Relaxed structures from a DFT study of Si on P's site at the Al core of the 30° Shockley partial in AlP (F-43m)

They can include metastable forms and reference structures, such as a clean host or a free molecule. Learned potentials proposed many of the starting structures, and made any amorphous part.

The defect in the dipole's cell (Al288P287Si, charge -1), relaxed in r2SCAN:
576
Lattice="20.7067 -18.9869 0.9243 19.6401 18.9869 -0.847 0 0 15.4947" pbc="T T T"
P 12.067 9.078 -0.36
Al 27.742 9.868 -0.305
P 16.6 5.922 -0.197
P 23.321 5.913 -0.171
Al 18.844 6.704 -0.167
Al 25.553 6.698 -0.225
P 18.815 9.074 -0.18
P 25.518 9.071 -0.229
Al 14.319 9.867 -0.244
Al 21.053 9.86 -0.176
P 14.345 12.239 -0.22
Al 23.284 13.019 -0.172
Al 23.397 3.54 -0.115
Al 16.67 3.555 -0.132
P 21.054 12.232 -0.142
Al 16.592 13.032 -0.147
P 16.659 15.403 -0.06
P 23.308 15.391 -0.098
Al 14.695 0.401 0.039
Al 21.283 0.383 0.028
Al 18.906 16.208 -0.04
P 12.532 -0.446 0.128
Al 25.969 -2.742 0.233
Al 12.557 -2.821 0.274
P 28.298 -6.71 0.375
Al 10.36 -6.081 0.449
P 30.574 -3.506 0.364
Al 30.552 -5.876 0.455
P 10.396 -3.754 0.454
P 8.1 -6.76 0.572
Al 5.881 -2.793 0.684
Al 32.825 -2.72 0.793
P 5.933 -0.41 0.817
Al 3.774 0.43 0.923
P 39.813 -0.404 1.026
Al 37.588 0.393 1.092
P 33.053 -0.37 1.166
P 4.088 2.785 1.161
Al 6.362 3.554 1.226
P 6.42 5.924 1.327
Al 33.32 3.629 1.416
P 33.361 5.992 1.453
Al 8.681 6.689 1.501
P 9.254 -0.593 1.615
P 11.03 2.714 1.609
P 31.106 2.95 1.57
P 13.216 5.915 1.65
Al 28.884 6.755 1.598
P 28.869 9.119 1.615
Al 10.944 9.898 1.556
Al 13.271 3.546 1.723
P 26.672 5.926 1.704
Al 15.465 6.706 1.727
P 15.449 9.077 1.704
Al 24.403 9.856 1.716
P 24.396 12.227 1.748
Si 29.013 -0.442 1.829
P 17.797 2.759 1.825
P 24.515 2.756 1.825
Al 20.037 3.544 1.836
Al 26.745 3.544 1.761
P 19.966 5.915 1.777
Al 22.204 6.699 1.765
P 22.171 9.071 1.756
Al 17.693 9.865 1.755
P 17.708 12.237 1.79
Al 19.947 13.029 1.805
Al 24.662 0.382 1.933
P 20.001 15.402 1.889
Al 22.236 16.206 1.866
P 15.72 -0.4 2.029
P 22.425 -0.404 1.967
Al 11.359 0.385 1.982
Al 17.944 0.393 1.982
P 18.092 -16.216 2.127
Al 20.322 -15.418 2.09
P 20.331 -3.558 2.104
Al 15.853 -2.769 2.134
Al 22.571 -2.77 2.107
Al 31.088 0.655 2.111
P 20.39 -13.046 2.167
Al 22.629 -12.257 2.175
Al 15.943 -12.231 2.224
P 15.946 -9.862 2.25
P 22.651 -9.887 2.203
Al 18.177 -9.082 2.205
Al 24.895 -9.101 2.245
P 18.155 -6.712 2.189
P 24.883 -6.737 2.217
Al 20.39 -5.926 2.172
P 13.635 -3.572 2.232
P 27.095 -3.587 2.198
Al 29.353 -2.753 2.249
Al 13.676 -5.945 2.27
Al 27.127 -5.936 2.288
Al 9.225 -2.899 2.305
P 29.409 -9.913 2.384
Al 11.468 -9.112 2.378
P 11.455 -6.747 2.41
P 31.67 -6.707 2.432
Al 6.982 -5.98 2.519
Al 33.925 -5.935 2.632
P 6.998 -3.613 2.57
Al 7.243 0.397 2.626
P 33.983 -3.566 2.714
Al 36.246 -2.776 2.808
P 2.75 -0.404 2.87
Al 0.536 0.404 2.926
P 36.47 -0.41 3.007
Al 34.234 0.364 3.101
P 7.544 2.718 3.146
P 34.393 2.757 3.317
Al 32.236 6.743 3.41
Al 9.825 3.463 3.482
Al 30.028 3.67 3.542
P 9.819 5.855 3.466
P 29.991 6.029 3.53
P 12.067 9.075 3.516
Al 12.065 6.691 3.566
Al 25.556 6.711 3.643
P 25.524 9.084 3.643
Al 14.317 9.87 3.631
Al 27.751 9.883 3.565
P 14.406 2.752 3.698
P 27.843 2.775 3.704
Al 16.658 3.542 3.745
P 16.595 5.913 3.677
P 23.326 5.918 3.7
Al 18.84 6.701 3.707
P 18.817 9.073 3.693
Al 21.056 9.863 3.697
P 14.338 12.245 3.656
P 21.066 12.238 3.731
Al 16.585 13.032 3.729
Al 23.3 13.03 3.7
Al 27.962 0.365 3.813
P 21.164 2.756 3.78
Al 23.396 3.544 3.753
P 16.643 15.403 3.82
P 23.357 15.409 3.773
Al 18.888 16.205 3.837
P 19.085 -0.404 3.911
P 25.722 -0.402 3.919
Al 14.539 0.392 3.933
Al 21.307 0.387 3.891
P 21.433 -16.21 4.021
Al 23.678 -15.413 4.03
Al 19.208 -2.771 4.033
P 12.277 -0.41 4.048
Al 16.97 -15.426 4.078
P 17.041 -13.045 4.147
P 23.751 -13.042 4.115
Al 19.271 -12.253 4.111
P 19.29 -9.878 4.14
Al 21.528 -9.089 4.136
P 21.513 -6.719 4.118
Al 17.035 -5.933 4.128
Al 23.757 -5.931 4.139
P 16.981 -3.564 4.066
P 23.702 -3.563 4.066
Al 25.951 -2.759 4.09
Al 26.001 -12.255 4.179
P 26.034 -9.881 4.195
Al 14.827 -9.093 4.199
P 14.808 -6.725 4.191
P 28.299 -6.707 4.247
Al 12.492 -2.776 4.153
P 12.602 -9.884 4.284
Al 28.287 -9.087 4.298
Al 10.306 -5.92 4.331
Al 30.551 -5.876 4.347
P 10.258 -3.511 4.343
P 30.587 -3.5 4.255
P 8.094 -6.735 4.444
Al 5.957 -2.791 4.552
P 6.228 -0.414 4.643
Al 32.862 -2.762 4.661
Al 31.134 0.647 4.716
Al 3.961 0.396 4.769
P 39.753 -0.406 4.912
Al 37.535 0.395 4.978
P 4.12 2.766 5.026
P 33.197 -0.441 5.07
Al 6.382 3.543 5.082
P 6.429 5.917 5.189
Al 33.331 3.616 5.277
P 33.359 5.982 5.331
Al 8.685 6.687 5.369
Al 10.945 9.893 5.433
P 10.984 2.683 5.509
P 31.129 2.898 5.456
P 13.204 5.897 5.528
Al 28.877 6.767 5.478
P 28.866 9.128 5.491
Al 13.246 3.521 5.606
Al 26.722 3.569 5.61
P 19.967 5.915 5.649
P 26.662 5.945 5.581
Al 15.456 6.696 5.6
Al 22.204 6.699 5.637
P 15.446 9.069 5.575
P 22.169 9.07 5.629
Al 17.692 9.861 5.627
Al 24.402 9.853 5.59
P 24.391 12.222 5.626
P 17.802 2.759 5.695
P 24.501 2.76 5.699
Al 20.04 3.544 5.707
P 17.71 12.234 5.659
Al 19.949 13.029 5.674
Al 22.242 16.211 5.723
P 15.738 -0.407 5.839
P 29.202 -0.344 5.761
Al 17.956 0.393 5.822
Al 24.609 0.385 5.822
P 20.007 15.402 5.751
P 22.389 -0.408 5.857
P 18.08 -16.215 6.002
Al 20.312 -15.415 5.965
P 20.389 -13.041 6.041
Al 20.387 -5.929 6.049
P 20.325 -3.561 5.985
Al 15.854 -2.775 5.99
Al 22.563 -2.773 5.983
Al 15.941 -12.236 6.098
Al 22.627 -12.245 6.05
P 15.944 -9.866 6.13
P 22.658 -9.873 6.076
Al 18.175 -9.084 6.082
Al 24.904 -9.083 6.12
P 18.151 -6.714 6.069
P 24.904 -6.71 6.091
Al 13.68 -5.951 6.126
P 13.636 -3.58 6.064
P 27.127 -3.532 6.063
Al 29.376 -2.682 6.099
Al 11.235 0.374 6.067
Al 11.468 -9.115 6.219
P 11.457 -6.752 6.215
Al 27.153 -5.905 6.157
P 29.411 -9.914 6.256
P 31.672 -6.712 6.313
Al 6.977 -5.991 6.405
Al 9.196 -2.894 6.407
Al 33.925 -5.938 6.518
P 6.976 -3.628 6.484
P 33.975 -3.567 6.617
Al 36.236 -2.774 6.692
P 2.776 -0.397 6.673
Al 7.119 0.419 6.715
Al 0.555 0.405 6.753
P 36.431 -0.404 6.916
Al 34.202 0.407 7.029
P 7.505 2.754 7.043
P 9.206 -0.584 7.085
P 34.395 2.783 7.199
P 9.812 5.869 7.342
Al 32.23 6.752 7.282
Al 9.802 3.482 7.37
Al 30.009 3.634 7.385
P 29.995 6.001 7.392
Al 12.063 6.693 7.441
P 12.07 9.076 7.391
Al 27.741 9.87 7.442
P 27.822 2.787 7.549
P 16.6 5.921 7.549
Al 25.547 6.707 7.524
P 25.516 9.077 7.521
Al 14.321 9.865 7.504
P 14.349 12.238 7.53
Al 28.003 0.418 7.626
P 14.43 2.755 7.567
Al 23.39 3.544 7.63
Al 16.669 3.555 7.614
P 23.318 5.917 7.577
Al 18.843 6.704 7.579
P 18.815 9.074 7.566
Al 21.053 9.86 7.57
P 21.055 12.232 7.605
Al 16.595 13.03 7.6
Al 23.285 13.019 7.574
P 23.308 15.391 7.649
P 25.772 -0.391 7.747
P 21.157 2.755 7.658
P 16.662 15.401 7.687
Al 18.908 16.207 7.707
P 19.044 -0.401 7.794
Al 14.694 0.401 7.785
Al 21.274 0.385 7.777
P 21.44 -16.209 7.885
Al 23.686 -15.413 7.89
P 16.961 -3.558 7.942
P 23.712 -3.555 7.937
Al 19.192 -2.769 7.908
P 12.531 -0.446 7.875
Al 16.978 -15.42 7.958
P 17.043 -13.042 8.023
P 23.755 -13.041 7.98
Al 19.273 -12.25 7.987
Al 26.007 -12.262 8.045
P 19.295 -9.877 8.014
Al 21.532 -9.086 8.011
P 21.52 -6.715 7.991
Al 17.023 -5.929 8.004
Al 23.763 -5.925 8.013
Al 12.556 -2.821 8.021
Al 25.958 -2.752 7.963
P 26.037 -9.884 8.066
Al 14.815 -9.088 8.073
P 14.791 -6.716 8.067
P 28.297 -6.702 8.12
P 30.562 -3.473 8.116
P 12.582 -9.862 8.158
Al 28.287 -9.087 8.169
Al 10.359 -6.081 8.197
Al 30.545 -5.864 8.211
P 10.396 -3.754 8.202
P 8.1 -6.759 8.319
Al 5.882 -2.793 8.431
Al 32.83 -2.724 8.543
P 5.934 -0.409 8.564
Al 3.776 0.431 8.669
P 39.813 -0.404 8.773
Al 37.588 0.394 8.834
P 33.008 -0.368 8.922
P 4.089 2.786 8.908
Al 6.364 3.556 8.973
P 6.421 5.927 9.074
Al 33.312 3.61 9.159
P 33.351 5.976 9.2
Al 8.682 6.69 9.249
P 31.085 2.923 9.313
Al 28.882 6.758 9.344
Al 10.944 9.901 9.304
P 9.254 -0.593 9.361
P 11.03 2.713 9.357
P 13.218 5.913 9.397
P 28.867 9.12 9.363
Al 13.272 3.544 9.47
Al 26.734 3.552 9.503
P 19.963 5.916 9.524
P 26.669 5.93 9.451
Al 15.466 6.704 9.475
Al 22.2 6.702 9.513
P 15.451 9.075 9.452
P 22.169 9.074 9.504
Al 17.695 9.864 9.503
Al 24.401 9.861 9.465
P 17.711 12.236 9.538
P 24.395 12.231 9.496
P 29.005 -0.418 9.587
P 17.794 2.759 9.573
P 24.509 2.759 9.571
Al 20.032 3.546 9.583
Al 19.949 13.029 9.553
P 20.004 15.402 9.635
Al 22.238 16.206 9.613
P 22.42 -0.405 9.712
Al 11.359 0.384 9.73
Al 17.937 0.394 9.728
Al 24.649 0.387 9.677
Al 20.324 -15.416 9.837
P 15.715 -0.401 9.776
P 18.094 -16.216 9.874
P 20.392 -13.043 9.914
Al 22.632 -12.252 9.923
P 18.153 -6.715 9.936
Al 20.389 -5.928 9.92
P 20.33 -3.559 9.852
P 27.099 -3.553 9.943
Al 15.852 -2.77 9.882
Al 22.568 -2.771 9.855
Al 31.065 0.645 9.912
Al 15.936 -12.239 9.971
P 15.942 -9.869 9.997
P 22.657 -9.879 9.95
Al 18.174 -9.085 9.953
Al 24.902 -9.09 9.993
P 24.895 -6.719 9.965
Al 13.675 -5.946 10.018
Al 27.143 -5.92 10.035
P 13.633 -3.573 9.98
Al 29.343 -2.727 9.986
P 29.41 -9.909 10.131
Al 11.467 -9.112 10.125
Al 9.225 -2.899 10.053
P 11.454 -6.748 10.157
P 31.67 -6.698 10.179
Al 6.981 -5.978 10.266
P 6.998 -3.612 10.318
Al 33.929 -5.934 10.379
Al 7.244 0.397 10.373
P 33.984 -3.564 10.464
Al 36.25 -2.78 10.554
P 2.753 -0.404 10.616
P 36.467 -0.412 10.749
Al 0.54 0.405 10.67
Al 34.239 0.363 10.848
P 7.544 2.718 10.893
P 34.392 2.757 11.063
Al 9.826 3.463 11.229
P 9.82 5.855 11.212
Al 32.236 6.741 11.158
Al 30.03 3.673 11.289
P 29.99 6.028 11.275
Al 12.066 6.689 11.312
P 12.07 9.072 11.259
Al 27.75 9.885 11.312
P 14.406 2.751 11.446
P 27.849 2.76 11.43
P 16.595 5.912 11.426
P 23.323 5.921 11.446
Al 25.552 6.716 11.39
P 18.817 9.073 11.442
P 25.523 9.088 11.39
Al 14.318 9.869 11.377
Al 21.056 9.863 11.446
P 14.34 12.244 11.403
Al 23.3 13.031 11.449
P 21.16 2.757 11.526
Al 16.657 3.542 11.493
Al 23.389 3.547 11.501
Al 18.839 6.701 11.456
P 21.066 12.238 11.479
Al 16.588 13.031 11.476
P 23.357 15.41 11.521
P 25.73 -0.403 11.645
Al 21.296 0.388 11.634
Al 27.959 0.366 11.551
P 16.646 15.402 11.566
Al 18.891 16.205 11.582
P 19.078 -0.405 11.655
Al 14.537 0.392 11.682
P 21.435 -16.208 11.767
Al 16.971 -15.425 11.824
Al 23.68 -15.411 11.777
P 16.98 -3.565 11.813
P 23.702 -3.561 11.815
Al 19.207 -2.772 11.781
P 12.276 -0.41 11.796
P 17.039 -13.045 11.894
P 23.753 -13.039 11.862
Al 19.271 -12.252 11.858
Al 26.003 -12.252 11.926
P 19.29 -9.878 11.887
P 26.037 -9.876 11.942
Al 14.826 -9.095 11.946
Al 21.529 -9.088 11.884
P 14.807 -6.726 11.937
P 21.515 -6.717 11.865
Al 17.034 -5.934 11.875
Al 23.759 -5.929 11.89
Al 12.492 -2.776 11.9
Al 25.947 -2.76 11.853
P 12.601 -9.886 12.031
Al 28.289 -9.081 12.045
P 28.301 -6.696 11.996
P 30.573 -3.459 11.992
Al 10.306 -5.92 12.078
Al 30.55 -5.856 12.085
P 10.257 -3.511 12.09
P 8.093 -6.734 12.192
Al 5.957 -2.79 12.3
Al 32.865 -2.748 12.409
P 6.228 -0.414 12.39
Al 3.961 0.397 12.516
Al 31.121 0.641 12.504
P 39.756 -0.406 12.654
Al 37.539 0.398 12.72
P 33.197 -0.426 12.819
P 4.121 2.766 12.773
Al 6.382 3.543 12.829
P 6.429 5.917 12.935
Al 33.333 3.617 13.027
P 33.359 5.982 13.078
Al 8.685 6.688 13.115
P 31.127 2.9 13.203
Al 28.878 6.767 13.227
P 28.866 9.127 13.236
Al 10.946 9.894 13.171
P 10.984 2.683 13.257
P 13.204 5.897 13.275
P 26.664 5.939 13.316
Al 15.456 6.696 13.348
P 15.446 9.07 13.323
Al 24.402 9.852 13.339
P 17.802 2.759 13.444
P 24.5 2.76 13.438
Al 13.246 3.521 13.354
Al 26.723 3.563 13.355
P 19.968 5.914 13.397
Al 22.204 6.698 13.386
P 22.169 9.07 13.378
Al 17.691 9.861 13.375
P 17.71 12.234 13.408
P 24.391 12.222 13.375
Al 19.949 13.029 13.422
P 29.172 -0.351 13.461
Al 20.04 3.544 13.456
P 20.007 15.403 13.499
Al 22.241 16.211 13.471
P 15.738 -0.407 13.587
P 22.384 -0.41 13.589
Al 17.956 0.392 13.571
Al 24.602 0.386 13.563
P 18.081 -16.213 13.747
Al 20.314 -15.414 13.711
P 20.326 -3.561 13.732
Al 15.854 -2.775 13.737
Al 22.564 -2.773 13.737
P 20.389 -13.04 13.787
Al 15.941 -12.236 13.846
Al 22.628 -12.244 13.797
P 22.658 -9.872 13.823
Al 18.175 -9.084 13.829
P 18.151 -6.714 13.816
P 24.904 -6.709 13.84
Al 20.387 -5.929 13.797
P 13.636 -3.581 13.811
P 27.126 -3.53 13.818
Al 11.236 0.374 13.816
P 15.944 -9.866 13.877
Al 24.905 -9.082 13.869
Al 13.68 -5.951 13.874
Al 27.154 -5.903 13.913
Al 29.373 -2.681 13.876
P 29.412 -9.914 14.001
Al 11.468 -9.115 13.966
P 11.457 -6.752 13.962
P 31.673 -6.713 14.043
Al 6.976 -5.99 14.153
P 6.975 -3.628 14.232
Al 9.196 -2.894 14.154
Al 33.924 -5.934 14.261
P 33.976 -3.564 14.359
Al 36.238 -2.774 14.437
P 2.775 -0.397 14.42
Al 0.554 0.405 14.5
Al 7.118 0.419 14.463
P 36.446 -0.405 14.655
P 9.205 -0.584 14.833
Al 34.226 0.414 14.781
P 7.505 2.754 14.79
P 34.4 2.791 14.948
Al 32.23 6.755 15.031
Al 9.801 3.482 15.117
Al 30.006 3.629 15.145
P 9.812 5.869 15.089
P 29.997 6.001 15.138
Al 12.062 6.695 15.187
P 14.431 2.756 15.315
P 27.816 2.794 15.282
Al 27.988 0.417 15.368
P 21.162 2.754 15.404
P 19.05 -0.401 15.54
P 25.745 -0.388 15.475
P 21.439 -16.21 15.632
Al 23.685 -15.414 15.637
Al 16.981 -15.417 15.705
P 23.754 -13.043 15.727
Al 19.275 -12.249 15.734
P 21.519 -6.716 15.737
P 16.962 -3.557 15.689
P 23.718 -3.555 15.686
Al 19.194 -2.769 15.656
P 17.046 -13.039 15.77
Al 26.006 -12.265 15.792
P 19.295 -9.876 15.761
P 26.036 -9.888 15.813
Al 14.816 -9.086 15.821
Al 21.532 -9.086 15.759
P 14.791 -6.715 15.814
Al 17.024 -5.928 15.751
Al 23.762 -5.923 15.762
P 12.583 -9.859 15.905
Al 28.286 -9.09 15.916
